Calculated properties

Calculations on an O atom (bonded to 2 In, 1 Ga and 1 Zn; 2.81 Å from the defect) at an O vacancy holding two H (charge 0; as two H on metals; the missing O was bonded to 2 In and 1 Zn; nearest metals In at 2.0 Å, Zn at 2.3 Å, In at 2.4 Å, Ga at 2.8 Å and Ga at 3.4 Å) in amorphous In-Ga-Zn oxide (In:Ga:Zn = 3:2:1) with LAK on r²SCAN geometries (remark: such values missed their lab check; a learned potential made the glass) yield a ¹⁷O quadrupolar coupling constant C_Q of 1.67 MHz.

With r²SCAN+rVV10//rev-vdW-DF2, we obtain for breakdown of CC(CF3)O already adsorbed on ruthenium (0001) into CF3CO* and adsorbed C (remark: not checked against measurements) a reaction energy at infinite separation of the adsorbed species of -0.19 eV.

Calculations on aqueous GeH(GeH3)(OH)-GeH3 (before any attack on the bond shown by the dash) with ωB97M-V/SMD//B3LYP-D4 yield a Wiberg bond index (WBI) for the Ge-Ge bond to the departing group of 0.96, a net atomic charge of the germanium centre from intrinsic atomic orbitals of 0.59 e, a net atomic charge of the leaving Ge from IAO population analysis of 0.25 e, a HOMO energy of -9.004 eV and a LUMO energy level (E_LUMO, potentially a diffuse state) of 1.026 eV.

Calculations on a free pair of neutral zirconium and iodine atoms (lowest electronic state found, relative to the separate atoms) with scalar-relativistic PBE0 (remark: not checked against measurements) yield an interatomic potential at 1.4 Å of 58.03 eV, an interatomic potential at 1.5 Å of 39.38 eV, an interatomic potential at 1.6 Å of 26.18 eV, an interatomic potential at 1.8 Å of 10.06 eV, an interatomic potential at 2 Å of 2.229 eV and an interatomic potential at 2.2 Å of -1.437 eV.

With PBE0-D3(BJ)/SMD//B3LYP-D4 with 12 explicit outer waters, we obtain for [Ta(C3H2O4)(OH)3(H2O)](aq) + C3H4O4(aq) = [Ta(C3H2O4)(C3H3O4)(OH)2(H2O)](aq) + H2O (ligand, in any protonation state: malonate) (remark: not checked against measurements, and ωB97M-V/SMD's mean absolute error on binding constants is 1.8 log units) a log K_eq at 25 °C of -1.1.

With RPBE//rev-vdW-DF2, we obtain for CCHCHCHCCC adsorbed on Mo(110) (remark: the same calculation in rev-vdW-DF2 missed its lab check) a formation energy with CH4(g) and H2(g) as reference states of 8.21 eV.

With PBEsol, we obtain for the fcc Al Σ5(210)[001] symmetric tilt grain boundary with substitutional Cd (one Cd atom per 0.18 nm² of boundary, pulled along its normal at 0 K with the lateral lattice held, 32-site bicrystal 4.0 Å across at its narrowest with boundaries 15 Å apart) (remark: not checked against measurements; usually a few % past an instability) an ideal tensile strength (maximum normal stress) of 8.7 GPa.

Calculations on the etch step (*N)2(*NH)Si(NH2) + HF(g) + HF(g) → (*N)2(*NH)SiF + HF(g) + NH3(g) (HF replacing NH2, with a second HF as the proton's relay) on (0001) surface of β-Si3N4 with 6.0 NH2 nm⁻² and 6.0 NH nm⁻² (1.50 nm² cell) with transition-state theory on ωB97M-V//r²SCAN+rVV10 (remark: r2SCAN+rVV10 missed its lab check on barriers; a higher saddle may lie on the way; the saddle covers only a later part of the step) yield a log10 of the rate coefficient in s⁻¹ for crossing the activation barrier from an intermediate, 25 °C of -6.8, a log10 of the rate coefficient in s⁻¹ for crossing the activation barrier from an intermediate, 250 °C of 1.6 and a log10 of the rate coefficient in s⁻¹ for crossing the activation barrier from an intermediate, 600 °C of 6.1.

Calculations on Fe single atom + V_S(top) + V_S(bottom), nearest pair, in free-standing 1T-SnS2 monolayer with RPBE on r²SCAN+rVV10 geometries (remark: not checked against measurements; assumes that the spin changes freely) yield an activation energy for penetration of the sheet from the site where it lands of 1.52 eV.

Calculations on gaseous CuH(vtms)⁺ (doublet, rearranged, cation of: hydrido(vinyltrimethylsilane)copper) with ωB97X-D3(BJ) yield an energy of zero-point vibrations of 4.508 eV.

With r²SCAN with semicore states, we obtain for a Zn atom (bonded to 4 O at 1.96 to 2.07 Å) in amorphous mixed oxide of indium, gallium and zinc in the atomic proportions 1:1:4 (defect-free, quenched sample 1) (remark: such values missed their lab check; a learned potential made the glass) a ⁶⁷Zn quadrupolar coupling constant C_Q of 31.8 MHz.

With RPBE, we obtain for Si_Co at a basal <a>-type edge dislocation in hexagonal Co (space group P6_3/mmc) (Burgers vector 1/3⟨11-20⟩, line along ⟨1-100⟩, glide plane (0001), one defect per 8.7 Å of line) a nearest-neighbor distance of Si in the bulk of 2.51 Å, a q_Löwdin(Si), bulk of -0.69 e and a m_Hirshfeld(Si) in the bulk of 0.12 Bohr magnetons.

Calculations on the gas-phase proton-transfer reaction SiH2I2 + HCOOH → SiHI2OCHO + H2 with transition-state theory with Eckart tunneling on CCSD(T)//ωB97X-D3(BJ) (remark: the same calculation in ωB97M-V missed its lab check on rates; its basis overbinds saddles with such heavy atoms, so the barrier is probably too low) yield a decadic logarithm of the reaction rate constant in cm³ per molecule per second at 100 °C in the high-pressure limit of -28.1, a decadic logarithm of the reaction rate constant in cm³ per molecule per second at 200 °C in the high-pressure limit of -25.4, a decadic logarithm of the reaction rate constant in cm³ per molecule per second at 300 °C in the high-pressure limit of -23.6 and a decadic logarithm of the reaction rate constant in cm³ per molecule per second at 400 °C in the high-pressure limit of -22.3.

Calculations on the Σ7 (111) twist grain boundary in diamond-cubic Si with r2SCAN (remark: not checked against measurements; may depend on the cell's size) yield an ideal fracture energy referenced to plain, relaxed crystal surfaces of 2.52 J/m².

Calculations on tetrakis(dimethylamido)hafnium adsorbed on a full inhibitor layer of butanethiol (bound by BuSH + OH* → C4H9S* + H2O; 3.1 per nm²) on a-Ta2O5 with a surface OH coverage of 4.7 per nm² (1.27 nm² cell) with r²SCAN+rVV10 (remark: not checked against measurements; one patch of a glass that a learned potential made; the slab has a lower form) yield a molecular adsorption energy (negative if bound) of -1.56 eV.

Calculations on the homogeneous gas reaction MoOCl4 + SiH3 → MoOCl3 + SiH3Cl (abstraction route) with PBE0-D3(BJ)//ωB97X-D3(BJ) (remark: the same calculation in ωB97M-V missed its lab check on transition metals' reaction enthalpies) yield a ΔH of reaction at 298 K of -245.5 kJ/mol.

With transition-state theory on ωB97M-V//r²SCAN+rVV10, we obtain for the reaction OH* + PhSH → SPh* + H2O (PhSH = benzenethiol) on amorphous SiO2 with a methylated surface, used as a model of SiOCH, having 2.8 Si-CH3 and 1.4 OH per square nanometer (1.45 nm² cell, gas at 10 Pa) (remark: r2SCAN+rVV10 missed its lab check on sticking probabilities; one patch of a glass that a learned potential made; the slab may have a lower form) an activation energy of the reaction from the adsorbed state, from the local Arrhenius slope at 250 °C of 1.92 eV, a log10 of the forward rate constant from the adsorbed state (s⁻¹) at 250 °C of -6.8, a lg(k_rev/s⁻¹), T = 250 °C of 2.7 and a log10 γ (γ = reaction probability per collision) at 250 °C of -16.4.

Calculations on perovskite SrTiO3:Hf (1 Hf_Ti per 4 f.u.) ((110) film clamped to the lattice of SrRuO3, space group P1, pseudocubic axes a ≤ b) with PBEsol (remark: not checked against measurements; for one orientation of the dopants; omits the quantum motion that keeps real SrTiO3 non-polar; includes local shifts around the defects) yield a mean Ti polar displacement along the a axis of 0.057 Å, a b component of the average Ti polar displacement of 0.053 Å and a site-averaged Ti polar displacement δ_c of 0.056 Å.

With HSE06, we obtain for tetragonal (P42/nmc) ZrO2 with La on 12.5% of the cation sites and compensating vacancies on 3.12% of the O sites, with the dopants clustered on neighbouring sites (stress-free, Zr28La4O62 cell) (remark: not checked against measurements; the tetragonal cell is distorted, and is tetragonal only on average) a min(a_pc, b_pc, c_pc) of 5.160 Å, an intermediate edge length of the pseudocubic cell of 5.171 Å and a maximum pseudocubic lattice parameter of 5.247 Å.

Calculations on gaseous SCl3⁺ (cation of: sulfur trichloride) with ωB97M-V//ωB97X-D3(BJ) yield a spin multiplicity of the ground state of 1.

Calculations on the gas-phase oxidative addition IrCp + H2 → IrH2Cp with CCSD(T)//ωB97X-D3(BJ) (remark: the same calculation in ωB97M-V missed its lab check on transition metals' reaction enthalpies; strong spin-orbit coupling is left out) yield a ΔH of reaction at 298 K of -272.5 kJ/mol.

With HISS, we obtain for interstitial F in amorphous Ga-Zn-O with an Ga/Zn atomic ratio of 1/5 (at a site where it rests at charge -1 as a fluoride ion, with F bonded to Ga at 1.89 Å, Zn at 2.01 Å, Fermi level at the conduction band minimum, against ½F2) (remark: a learned potential made the glass; not checked against measurements; one site in one model) a defect formation energy, q = -1 of -4.21 eV.

Calculations on a parallel bilayer of ZrS2 on H-MoTe2 in AbA CaB stacking (sites lettered from the bottom, anions in capitals, strained to a common lattice) with r²SCAN+rVV10 (remark: not checked against measurements; rough, as the gap is nearly or fully closed) yield an energy measured from the AbA BcA registry of 29.00 meV per unit cell, a spacing of the atomic planes bounding the van der Waals gap of 3.387 Å, an out-of-plane potential difference (top minus bottom, in vacuum) of -259.3 mV, an interlayer shear mode frequency in the rigid-layer approximation of 10.5 cm^-1, a layer-breathing mode (LBM) frequency for rigid layers of 30.3 cm^-1 and an interlayer electron transfer (bottom to top) of 7.99 ×10¹² cm⁻².

With PBEsol, we obtain for a pseudomorphic Fe film on the bare Ti-terminated TiN(111) surface (remark: the same calculation in r2SCAN+rVV10 missed its lab check on wetting; the slab's magnetism may be an artefact) a per-atom energy of added monolayer 3 with the unstrained bulk metal as zero of 0.67 eV.